First-principles data

an O vacancy in amorphous In-Zn oxide (In:Zn = 1:1), mean over samples | HISS (remark: a learned potential made the glass; not checked against measurements; some of its traps are shallow in r2SCAN, and may ionise in a larger cell) | (+2/0) charge transition level below the conduction band minimum, between the most stable site of each charge state -0.08 eV
one Cl atom replacing one O atom in amorphous In-Ga oxide (In:Ga atomic ratio 2:1), at an O site originally bonded to Ga at 1.87 Å, Ga at 1.89 Å, In at 2.41 Å, In at 2.47 Å | HISS (remark: a learned potential made the glass; not checked against measurements; one site in one model; one of its charges may have a lower form; includes a lasting rearrangement of the glass) | (+1/-1) thermodynamic transition level below the conduction band edge -0.65 eV
O interstitial in amorphous InGaZnO4, at a site where it rests at charge 0 as a peroxide ion, with O bonded to Ga at 1.87 Å, Zn at 2.24 Å, and O bonded to Zn at 2.02 Å, Zn at 2.17 Å, In at 2.31 Å | HSE06 (relaxed in HSE06) (remark: a learned potential made the glass; not checked against measurements, and a related check on crystals missed; one site in one model) | (-1/-2) thermodynamic transition level below the conduction band edge 1.37 eV | (-1/-2) thermodynamic transition level above the valence band edge 1.37 eV
one Cl atom replacing one O atom in amorphous In-Ga oxide (In:Ga atomic ratio 1:5), at an O site originally bonded to Ga at 1.85 Å, Ga at 1.90 Å, Ga at 1.91 Å | hybrid DFT (HSE06) (remark: a learned potential made the glass; not checked against measurements; one site in one model; includes a lasting rearrangement of the glass) | (+1/-1) thermodynamic transition level below the conduction band edge -0.52 eV